Calculated properties

HSE predicts that a H interstitial (H_i) in Tb3ONSe2 (C2/m) (remark: 4f levels left out) has a trap level E_t − E_v (+/-) of 2.18 eV and a trap depth E_c − E_t (+/-) of 0.75 eV.